DFT results

| compound | system | functional | remark | reacting H-Cl distance at the transition state [angstrom] | reacting Ta-O distance at the transition state [angstrom] | reacting O-H distance at the transition state [angstrom] | reacting Ta-Cl distance at the transition state [angstrom] |
|---|---|---|---|---|---|---|---|
| amorphous SiO2 with 4.1 OH per nm² | reaction O-H* + TaCl5 → O-TaCl4* + HCl at a full inhibitor layer of (dimethylamino)trimethylsilane (bound by SiMe3(NMe2) + H* → SiC3H9* + C2H7N; 2.8 per nm²), less one molecule per cell,, 1.45 nm² cell | r²SCAN+rVV10 | one patch of a glass that a learned potential made; the slab has a lower form | 1.48 | 2.03 | 1.35 | 2.63 |